Calculated properties

## Pb2IF3 in Cmcm
DD-r2SCANH with spin-orbit coupling results
energy by which the lowest direct gap exceeds the band gap with the DD-r2SCANH functional: 0.09 eV

## MgIn2Te4 in I-4
DD-r2SCANH with spin-orbit coupling results
energy by which the lowest direct gap exceeds the band gap with the DD-r2SCANH functional: 0.00 eV

## Ba2B3O4F5 in P21
DD-r2SCANH with spin-orbit coupling results
energy by which the lowest direct gap exceeds the band gap with the DD-r2SCANH functional: 0.22 eV

## HfTiN2Cl2 in P21/m
DD-r2SCANH with spin-orbit coupling results
energy by which the lowest direct gap exceeds the band gap with the DD-r2SCANH functional: 0.41 eV

## NaLuSe2 in R-3m
DD-r2SCANH with spin-orbit coupling results
energy by which the lowest direct gap exceeds the band gap with the DD-r2SCANH functional: 1.26 eV

## LiGaSi2O6 clinopyroxene in C2/c
DD-r2SCANH with spin-orbit coupling results
energy by which the lowest direct gap exceeds the band gap with the DD-r2SCANH functional: 0.16 eV

## KCaF3 in R3c
DD-r2SCANH results
energy by which the lowest direct gap exceeds the band gap with the DD-r2SCANH functional: 0.02 eV

## Na3BiZnS4 in R3m
DD-r2SCANH with spin-orbit coupling results
energy by which the lowest direct gap exceeds the band gap with the DD-r2SCANH functional: 0.13 eV

## Ca4Cu3Zn2P5 in P63/mmc
DD-r2SCANH with spin-orbit coupling results
energy by which the lowest direct gap exceeds the band gap with the DD-r2SCANH functional: 0.45 eV

## wolframite-type GaNbO4
DD-r2SCANH with spin-orbit coupling results
energy by which the lowest direct gap exceeds the band gap with the DD-r2SCANH functional: 0.13 eV

## ZnTe in F-43m
DD-r2SCANH with spin-orbit coupling results
energy by which the lowest direct gap exceeds the band gap with the DD-r2SCANH functional: 0.00 eV

## KSi2N3 in Cmc21
DD-r2SCANH results
energy by which the lowest direct gap exceeds the band gap with the DD-r2SCANH functional: 0.43 eV

## Li2O in Pnma
DD-r2SCANH results
energy by which the lowest direct gap exceeds the band gap with the DD-r2SCANH functional: 0.00 eV

## Na2Si3O7·H2O in P21/c
DD-r2SCANH results
energy by which the lowest direct gap exceeds the band gap with the DD-r2SCANH functional: 0.03 eV

## NaH2PO4 in Fdd2
DD-r2SCANH results
energy by which the lowest direct gap exceeds the band gap with the DD-r2SCANH functional: 0.00 eV

## Sr2CaBr6 in Pnma
DD-r2SCANH with spin-orbit coupling results
energy by which the lowest direct gap exceeds the band gap with the DD-r2SCANH functional: 0.00 eV

## LuScF6 in Fm-3m
DD-r2SCANH with spin-orbit coupling results
energy by which the lowest direct gap exceeds the band gap with the DD-r2SCANH functional: 0.00 eV

## NaPbLaF6 in P3
DD-r2SCANH with spin-orbit coupling results
energy by which the lowest direct gap exceeds the band gap with the DD-r2SCANH functional: 0.31 eV

## BiSI in F-43m
DD-r2SCANH with spin-orbit coupling results
energy by which the lowest direct gap exceeds the band gap with the DD-r2SCANH functional: 0.48 eV

## Sr(OH)2 in Pnma
DD-r2SCANH with spin-orbit coupling results
energy by which the lowest direct gap exceeds the band gap with the DD-r2SCANH functional: 0.16 eV

## Bi3O4Br in P4/mmm
DD-r2SCANH with spin-orbit coupling results
energy by which the lowest direct gap exceeds the band gap with the DD-r2SCANH functional: 0.61 eV

## TiO2(B)
DD-r2SCANH results
energy by which the lowest direct gap exceeds the band gap with the DD-r2SCANH functional: 0.21 eV

## AgBiS2 in R-3m
DD-r2SCANH with spin-orbit coupling results
energy by which the lowest direct gap exceeds the band gap with the DD-r2SCANH functional: 0.76 eV

## KSr3GeCl3 in Pm-3m
DD-r2SCANH with spin-orbit coupling results
energy by which the lowest direct gap exceeds the band gap with the DD-r2SCANH functional: 0.00 eV

## Li14Si3O13 in C2
DD-r2SCANH results
energy by which the lowest direct gap exceeds the band gap with the DD-r2SCANH functional: 0.01 eV

## rock-salt RbI in Fm-3m
DD-r2SCANH with spin-orbit coupling results
energy by which the lowest direct gap exceeds the band gap with the DD-r2SCANH functional: 0.00 eV

## KAg3TiS4 in P-43m
DD-r2SCANH with spin-orbit coupling results
energy by which the lowest direct gap exceeds the band gap with the DD-r2SCANH functional: 0.56 eV

## Cs2AlF5 in P4/mmm
DD-r2SCANH with spin-orbit coupling results
energy by which the lowest direct gap exceeds the band gap with the DD-r2SCANH functional: 0.17 eV

## Li2LuScO4 in P21/m
DD-r2SCANH with spin-orbit coupling results
energy by which the lowest direct gap exceeds the band gap with the DD-r2SCANH functional: 0.00 eV

## TlCuThSe3 in Cmcm
DD-r2SCANH with spin-orbit coupling results
energy by which the lowest direct gap exceeds the band gap with the DD-r2SCANH functional: 0.12 eV

## Tl2ZnBr4 in P21/m
DD-r2SCANH with spin-orbit coupling results
energy by which the lowest direct gap exceeds the band gap with the DD-r2SCANH functional: 0.10 eV

## RbYS2 in R3m
DD-r2SCANH with spin-orbit coupling results
energy by which the lowest direct gap exceeds the band gap with the DD-r2SCANH functional: 0.70 eV